Computed values

r²SCAN run on intermetallic MgTi2 (space group Cmcm) finished: states at the Fermi level = 0.44 per eV per atom
r2SCAN+U run on mercury plutonium vanadium oxide HgPuV2O8 (space group C2/m) finished: magnetic moment = 0.3 μB per atom
r²SCAN run on La2NiSn (space group Pnma) finished: colour CIELAB (L*) = 76, colour CIELAB (a*) = 0.00, colour CIELAB (b*) = 3, colour CIELAB (C*) = 3
r2SCAN+rVV10 run on C22H28Cl6O9 (space group R3m) finished: mean Bader charge (C) = 0.30 e, mean Bader charge (H) = 0.20 e, mean Bader charge (O) = -1.17 e, mean Bader charge (Cl) = -0.26 e
r²SCAN run on intermetallic Fe2Pt (space group Immm) finished: nearest neighbours (Fe–Fe) = 2.55 Å, nearest neighbours (Fe–Pt) = 2.64 Å
r²SCAN run on intermetallic YZn11 (space group I41/amd) finished: mean interband ε2 from 800 to 2500 nm = 47
r2SCAN+rVV10 run on Nb3TeI7 (space group P3m1) finished: electron mass (in the ab plane) = 2.1 m_e, electron mass (along c) = 0.69 m_e
r²SCAN run on Mg6MnS8 (space group Fm-3m) finished: mean Bader charge (Mg) = 1.71 e, mean Bader charge (Mn) = 1.39 e, mean Bader charge (S) = -1.45 e